Computed values

Calculations on electron transport in K2NiF4-type Sr$_2$HfO$_4$ with HSE06 + spin-orbit coupling yield a Seebeck coefficient at 600 K (doping 1e+18 per cm³) of -582 μV/K, a Seebeck coefficient at 600 K (doping 1e+19 per cm³) of -384 μV/K, a Seebeck coefficient at 600 K (doping 1e+20 per cm³) of -191 μV/K and a Seebeck coefficient at 600 K (doping 1e+21 per cm³) of -47 μV/K. Calculations on alpha′-Ag$_3$In with r2SCAN yield a phonon energy below which half of the resistivity at 77 K lies of 8.6 meV. With HSE06 + spin-orbit coupling, we obtain for electrons in IrAl3 [P63/mmc] a Seebeck coefficient at 300 K (doping 1e+18 per cm³) of -4 μV/K, a Seebeck coefficient at 300 K (doping 1e+19 per cm³) of -4 μV/K, a Seebeck coefficient at 300 K (doping 1e+20 per cm³) of -4 μV/K and a Seebeck coefficient at 300 K (doping 1e+21 per cm³) of -3 μV/K. Calculations on Ho1 Te3 [Cmcm] with r²SCAN + spin-orbit coupling (remark: The undoped crystal's own electrons and holes change the coefficient by 10 μV/K or more up to 10²¹ per cm³ at 300 K, up to 10²¹ at 600 K and up to 10²¹ at 900 K, and the second set's often at heavier doping and lower temperature too. Those values, of which some even have their sign reversed, hang on the overlap, and on giving electrons and holes the same relaxation time. r2SCAN can close a real gap) yield a undoped conductivity over relaxation time (a, 300 K) of 1000 ×10¹⁸ per Ω m s, a undoped conductivity over relaxation time (a, 600 K) of 1000 ×10¹⁸ per Ω m s, a undoped conductivity over relaxation time (a, 900 K) of 1000 ×10¹⁸ per Ω m s, a undoped conductivity over relaxation time (b, 300 K) of 4.3 ×10¹⁸ per Ω m s, a undoped conductivity over relaxation time (b, 600 K) of 4.4 ×10¹⁸ per Ω m s and a undoped conductivity over relaxation time (b, 900 K) of 4.6 ×10¹⁸ per Ω m s. Calculations on electron transport in Al2 C1 S1 [P$\bar{4}$m2] with HSE06 + spin-orbit coupling yield a Seebeck coefficient at 300 K (doping 1e+18 per cm³) of -325 μV/K, a Seebeck coefficient at 300 K (doping 1e+19 per cm³) of -145 μV/K and a Seebeck coefficient at 300 K (doping 1e+20 per cm³) of -39 μV/K. Calculations on ordered Cd$_{0.25}$Zn$_{0.75}$Te [P$\bar{4}$3m] with r2SCAN yield a Frohlich binding (hole) of 14 meV and a Frohlich binding (electron) of 6 meV. Calculations on CaZrV2O8 [I-4m2] with r2SCAN yield an electronic permittivity of 4.39, an ionic permittivity of 11.1, a refractive index of 2.10, a birefringence of 0.224, a reflectance below the gap of 0.125 and an electronic polarisability of 19.1 Å³ per formula unit. With r²SCAN + spin-orbit coupling, we obtain for mobile holes (h⁺) in 2H-MoSe$_2$ (remark: The undoped crystal's own electrons and holes change the coefficient by 10 μV/K or more up to 10¹⁸ per cm³ at 900 K, and the second set's often at heavier doping and lower temperature too. Those values hang on the gap, and on giving electrons and holes the same relaxation time. r2SCAN usually makes a gap too narrow. HSE06 gives these bands a gap of 1.46 eV) a Seebeck coefficient at 900 K (doping 1e+18 per cm³) of 502 μV/K, a Seebeck coefficient at 900 K (doping 1e+19 per cm³) of 451 μV/K, a Seebeck coefficient at 900 K (doping 1e+20 per cm³) of 262 μV/K and a Seebeck coefficient at 900 K (doping 1e+21 per cm³) of 124 μV/K. With r2SCAN, we obtain for double perovskite La$_2$ZnTiO$_6$ a rms displacement at 298 K (La, a) of 0.077 Å, a rms displacement at 298 K (La, b) of 0.079 Å, a rms displacement at 298 K (La, c) of 0.076 Å, a rms displacement at 298 K (Zn, a) of 0.074 Å, a rms displacement at 298 K (Zn, b) of 0.075 Å and a rms displacement at 298 K (Zn, c) of 0.076 Å. With r2SCAN, we obtain for N3 Sc1 Y2 [P$\bar{3}$m1] (temperature: 600 K) a lattice thermal conductivity (a) of 5.8 W/(m K), a lattice thermal conductivity (b) of 5.8 W/(m K) and a lattice thermal conductivity (c) of 5.5 W/(m K). With HSE06, we obtain for Bi3TaO7 [C2221] an electronic permittivity of 5.63, a refractive index of 2.37, a birefringence of 0.046, a reflectance below the gap of 0.166 and an electronic polarisability of 23.7 Å³ per formula unit. Calculations on CuGa2AsTe2 [I-4m2] with r²SCAN+rVV10 yield a thermal expansion at 300 K (a) of 6.8 ppm/K, a thermal expansion at 300 K (b) of 6.8 ppm/K and a thermal expansion at 300 K (c) of 10.3 ppm/K. Calculations on BaSrAl4O8 [Imm2] (at 600 K) with r2SCAN yield a lattice thermal conductivity within one 100 nm grain (a) of 2.1 W/(m K), a lattice thermal conductivity within one 100 nm grain (b) of 2.1 W/(m K) and a lattice thermal conductivity within one 100 nm grain (c) of 1.9 W/(m K). With r²SCAN + spin-orbit coupling, we obtain for electron transport in Ba(OH)Br·2H$_2$O [P4/nmm] a Seebeck coefficient at 600 K (doping 1e+18 per cm³) of -557 μV/K, a Seebeck coefficient at 600 K (doping 1e+19 per cm³) of -359 μV/K, a Seebeck coefficient at 600 K (doping 1e+20 per cm³) of -168 μV/K and a Seebeck coefficient at 600 K (doping 1e+21 per cm³) of -40 μV/K. Calculations on H1 N2 P1 [P2$_1$2$_1$2$_1$] with r2SCAN (remark: signs depend on the cell's orientation) yield a piezoelectric stress coefficient (e14) of 0.42 C/m², a piezoelectric stress coefficient (e25) of 0.06 C/m² and a piezoelectric stress coefficient (e36) of -0.05 C/m². With r²SCAN + spin-orbit coupling, we obtain for electron transport in Ag2 O2 Sr1 [I4$_1$/amd] a Seebeck coefficient at 900 K (doping 1e+18 per cm³) of -641 μV/K, a Seebeck coefficient at 900 K (doping 1e+19 per cm³) of -442 μV/K, a Seebeck coefficient at 900 K (doping 1e+20 per cm³) of -247 μV/K and a Seebeck coefficient at 900 K (doping 1e+21 per cm³) of -81 μV/K. With HSE06 + spin-orbit coupling, we obtain for electron transport in B1 YP a highest power factor over relaxation time (300 K) of 3.5 ×10¹⁰ W/(m K² s), a highest power factor over relaxation time (600 K) of 13 ×10¹⁰ W/(m K² s) and a highest power factor over relaxation time (900 K) of 27 ×10¹⁰ W/(m K² s). With r²SCAN+rVV10 and r²SCAN, we obtain for Si1 Te4 Zn2 [I$\bar{4}$2m] a strongest infrared line of 356 cm-1, a strongest infrared line's intensity of 437 km/mol, a total infrared intensity of 1225 km/mol and a highest polar longitudinal frequency of 366 cm-1. Calculations on electron transport in Al1 Cs1 O2 [Fd$\bar{3}$m] with HSE06 + spin-orbit coupling yield a highest power factor over relaxation time (300 K) of 11 ×10¹⁰ W/(m K² s), a highest power factor over relaxation time (600 K) of 41 ×10¹⁰ W/(m K² s) and a highest power factor over relaxation time (900 K) of 67 ×10¹⁰ W/(m K² s). Calculations on electron transport in Be2 O5 Sr3 [P2$_1$/c] with r²SCAN + spin-orbit coupling yield a Seebeck coefficient at 300 K (doping 1e+18 per cm³) of -393 μV/K, a Seebeck coefficient at 300 K (doping 1e+19 per cm³) of -203 μV/K and a Seebeck coefficient at 300 K (doping 1e+20 per cm³) of -63 μV/K. With r2SCAN, we obtain for Y2Be2GeO7 [P-421m] a highest polar longitudinal frequency of 1023 cm-1. With HSE06 + spin-orbit coupling, we obtain for electron transport in La4 N2 S1 Te2 [C2/m] a Seebeck coefficient at 300 K (doping 1e+18 per cm³) of -540 μV/K, a Seebeck coefficient at 300 K (doping 1e+19 per cm³) of -343 μV/K, a Seebeck coefficient at 300 K (doping 1e+20 per cm³) of -151 μV/K and a Seebeck coefficient at 300 K (doping 1e+21 per cm³) of -27 μV/K. Calculations on mobile holes (h⁺) in In1 Pb8 Rb5 [R$\bar{3}$m] with r²SCAN + spin-orbit coupling (remark: The undoped crystal's own electrons and holes change the coefficient by 10 μV/K or more up to 10¹⁹ per cm³ at 600 K and up to 10²⁰ at 900 K, and the second set's often at heavier doping and lower temperature too. Those values hang on the gap, and on giving electrons and holes the same relaxation time. r2SCAN usually makes a gap too narrow. HSE06 gives these bands a gap of 0.51 eV) yield a Seebeck coefficient at 600 K (doping 1e+18 per cm³) of 44 μV/K, a Seebeck coefficient at 600 K (doping 1e+19 per cm³) of 343 μV/K, a Seebeck coefficient at 600 K (doping 1e+20 per cm³) of 248 μV/K and a Seebeck coefficient at 600 K (doping 1e+21 per cm³) of 59 μV/K. With r2SCAN, we obtain for Ag2 Be1 Ge1 S4 [I$\bar{4}$] (temperature: 300 K) a cubic forces at classical thermal displacements percent of harmonic of 20, a four phonon percent of heat carrying phonons scattering of 32 and a tunnelling percent of conductivity of 12. With r2SCAN, we obtain for Ga1 In1 La2 O6 [P2$_1$/c] a mean on site force constant (La) of 184 N/m, a mean on site force constant (In) of 297 N/m, a mean on site force constant (Ga) of 244 N/m and a mean on site force constant (O) of 158 N/m. With r2SCAN, we obtain for α-Si$_3$N$_4$ a rms displacement along one axis at 298 K (Si) of 0.050 Å and a rms displacement along one axis at 298 K (N) of 0.060 Å. Calculations on electron transport in cubic K$_2$PtBr$_6$ [Fm$\bar{3}$m] with r²SCAN + spin-orbit coupling (remark: The undoped crystal's own electrons and holes change the coefficient by 10 μV/K or more up to 10¹⁸ per cm³ at 900 K, and the second set's often at heavier doping and lower temperature too. Those values hang on the gap, and on giving electrons and holes the same relaxation time. r2SCAN usually makes a gap too narrow. HSE06 gives these bands a gap of 1.94 eV) yield a highest power factor over relaxation time (300 K) of 8.1 ×10¹⁰ W/(m K² s), a highest power factor over relaxation time (600 K) of 21 ×10¹⁰ W/(m K² s) and a highest power factor over relaxation time (900 K) of 33 ×10¹⁰ W/(m K² s). Calculations on SrFe(PO4)F2 [P21/c] with HSE06 yield an electronic permittivity of 2.97, a refractive index of 1.72, a birefringence of 0.112, a reflectance below the gap of 0.071 and an electronic polarisability of 10.4 Å³ per formula unit. With r²SCAN + spin-orbit coupling, we obtain for holes in ScInO3 [Pnma] a highest power factor over relaxation time (300 K) of 7.2 ×10¹⁰ W/(m K² s), a highest power factor over relaxation time (600 K) of 19 ×10¹⁰ W/(m K² s) and a highest power factor over relaxation time (900 K) of 29 ×10¹⁰ W/(m K² s). With r²SCAN + spin-orbit coupling, we obtain for Ti3SnO7 [P21/m] a undoped conductivity over relaxation time (900 K) of 0.00042 ×10¹⁸ per Ω m s. With r2SCAN, we obtain for TlHPO3 [P21/c] a static dielectric constant of 14.3. With r2SCAN, we obtain for Ce1 O6 Ti2 [C2/c] a highest phonon frequency of 776 cm-1, a highest longitudinal phonon frequency at gamma of 776 cm-1, a mean phonon frequency of 356 cm-1, a Debye temperature of the mean phonon frequency of 684 K, a widest phonon gap of 39 cm-1 and a zero point energy of 66.3 meV/atom.